{"formula": "Al3Ga2Zn3", "sg": "Cmcm", "xc": "DFT (r2SCAN)", "wavelength of the dip in R(λ) [nm]": 670, "dip reflectance [%]": 79}